First-principles data

Task: estimate the WC result for CNTa2V2 (#156).
Answer: density of states within about 0.2 eV of the Fermi level 0.436 states/eV per atom

Q: What does HSE12s+SOC give for Al5Co4Pt (#123) ([110], [001] shear strain component = +3.38%)?
A: The density of states within about 0.2 eV of the Fermi level is 0.131 states/eV per atom, the energy relative to the unstrained cell is 4.957 meV/atom and the shear stress is 4.336 GPa.

Task: estimate the HSE12 result for NbRhCu4 (F-43m).
Answer: density of states within about 0.2 eV of the Fermi level 0.097 states/eV per atom

Task: estimate the LAK result for ScTa5 (#189).
Answer: density of states within about 0.2 eV of the Fermi level 0.995 states/eV per atom

Q: What does DFT-LDA give for C2InNb4S (#187)?
A: The density of states within about 0.2 eV of the Fermi level is 0.416 states/eV per atom.

Q: What does DFT-LDA give for InNSc2Y (#123) (uniaxially strained by +0.75% along [110])?
A: The density of states within about 0.2 eV of the Fermi level is 0.437 states/eV per atom, the energy relative to the unstrained cell is 0.700 meV/atom and the uniaxial stress, positive in tension is 1.711 GPa.

Task: estimate the r2SCAN meta-GGA result for BaIn3Mg (#107).
Answer: density of states within about 0.2 eV of the Fermi level 0.330 states/eV per atom, Drude plasma energy (mean over directions) 4.104 eV, Drude plasma energy (in the basal plane) 4.704 eV, resistivity times mean free path, ρλ (mean over directions) 22.83 10⁻¹⁶ Ω m², resistivity times mean free path, ρλ (in the basal plane) 18.11 10⁻¹⁶ Ω m² and resistivity times mean free path, ρλ (along c) 47.77 10⁻¹⁶ Ω m²

Q: What does HSE06 hybrid DFT give for Co4Fe (#87)?
A: The density of states within about 0.2 eV of the Fermi level is 0.306 states/eV per atom, the spin polarisation near the Fermi level is -29.54 % and the largest spin moment on one atom is 3.420 μB.

Q: What does v2-sregTM give for CaMnSn (#129) (same cell size and shape as CaRhSn)?
A: The density of states within about 0.2 eV of the Fermi level is 0.733 states/eV per atom, the spin polarisation near the Fermi level is -19.43 % and the largest spin moment on one atom is 3.658 μB.

Q: What does rMS-RPBEl give for SiTi2Zn (#123)?
A: The density of states within about 0.2 eV of the Fermi level is 0.637 states/eV per atom and the mean Fermi velocity is 3.822 10⁵ m/s.

Task: estimate the mBEEF result for Al3Cu3NbTa (#99) (-1.5% biaxial strain parallel to (001)).
Answer: density of states within about 0.2 eV of the Fermi level 0.493 states/eV per atom

Q: What does GGA-PBEsol give for MoPt (#187)?
A: The density of states within about 0.2 eV of the Fermi level is 0.750 states/eV per atom, the mean Fermi velocity is 5.710 10⁵ m/s, the Drude plasma energy (mean over directions) is 7.027 eV, the Drude plasma energy (in the basal plane) is 7.197 eV, the Drude plasma energy (along c) is 6.673 eV and the resistivity times mean free path, ρλ (mean over directions) is 6.388 10⁻¹⁶ Ω m².

Task: estimate the GGA-PBEsol result for HfMoNiZr (#99).
Answer: density of states within about 0.2 eV of the Fermi level 0.870 states/eV per atom, mean Fermi velocity 3.381 10⁵ m/s, shear modulus (Hill average) 54.25 GPa, Young's modulus (Hill average) 146.1 GPa, elastic constant C11 248.2 GPa and elastic constant C12 136.3 GPa

Task: estimate the GGA-PBEsol result for IrSiY2 (#38) (uniaxially strained by +1% along [001]).
Answer: density of states within about 0.2 eV of the Fermi level 0.686 states/eV per atom, mean Fermi velocity 3.050 10⁵ m/s, energy relative to the unstrained cell 0.461 meV/atom and uniaxial stress, positive in tension 0.763 GPa

Task: estimate the DFT-LDA result for Mo5Ge2Si3 (P4/mmm).
Answer: density of states within about 0.2 eV of the Fermi level 0.970 states/eV per atom

Q: What does MGGAC give for RuPt (I41/amd)?
A: The density of states within about 0.2 eV of the Fermi level is 0.988 states/eV per atom and the mean Fermi velocity is 4.868 10⁵ m/s.

Task: estimate the PBEsol+SOC result for SiTeY2 (#123).
Answer: density of states within about 0.2 eV of the Fermi level 0.270 states/eV per atom and mean Fermi velocity 4.841 10⁵ m/s

Task: estimate the SCAN result for Al2Ta2Ti (#127).
Answer: density of states within about 0.2 eV of the Fermi level 0.642 states/eV per atom

Task: estimate the GGA-PBEsol result for InMgSrZn (#160) (same cell size and shape as SrMgAgZn).
Answer: density of states within about 0.2 eV of the Fermi level 0.619 states/eV per atom, mean Fermi velocity 4.818 10⁵ m/s, Drude plasma energy (mean over directions) 4.408 eV, Drude plasma energy (in the basal plane) 4.689 eV, Drude plasma energy (along c) 3.783 eV and resistivity times mean free path, ρλ (mean over directions) 14.97 10⁻¹⁶ Ω m²

Q: What does DFT-LDA give for CuZr2 (C2/m) (at 2.5 GPa)?
A: The density of states within about 0.2 eV of the Fermi level is 0.995 states/eV per atom.

Task: estimate the PBEsol+SOC result for V2CoC (R3m).
Answer: density of states within about 0.2 eV of the Fermi level 0.884 states/eV per atom, largest spin moment on one atom 0.635 μB and largest orbital moment on one atom, in size 0.043 μB

Task: estimate the GGA-PBEsol result for NNi3Sn (#221) (+3% biaxial strain parallel to (111)).
Answer: density of states within about 0.2 eV of the Fermi level 0.740 states/eV per atom, energy relative to the unstrained cell 11.70 meV/atom and mean in-plane stress, positive in tension 5.368 GPa

Task: estimate the HSE06 hybrid DFT result for GaIr3Lu2 (#166).
Answer: density of states within about 0.2 eV of the Fermi level 0.406 states/eV per atom

Q: What does LAK give for Al3CuRh2W2 (#99) (same cell size and shape as W2Ag2CuAl3)?
A: The density of states within about 0.2 eV of the Fermi level is 0.498 states/eV per atom.